Calculated properties

r²SCAN gives rhombohedral ZnGa7Te8 [R3m] (species: O2) an energy released on O2 uptake of 6.28 eV per molecule and an O2 uptake by weight in the first reaction step of 1.5 %.